Simulation summary

The band of the Hf-O stretch of OH bonded to Hf and In (one mode per cell) at the reacting site after the step Hf-O-H* + InMe3 → Hf-O-InMe2* + CH4 (earlier: HfCl4 binds at O-H and loses Cl as HCl, then H2O replaces the grafted group's Cl with OH, releasing HCl (three times)) on α-cristobalite SiO2(101) with 4.9 single silanols per nm² (1.6 nm² cell) was studied in rev-vdW-DF2 (remark: not checked against measurements; the product may have lower forms), where its infrared intensity I⊥ (per cell, field perpendicular to the surface plane) equals 37 km/mol.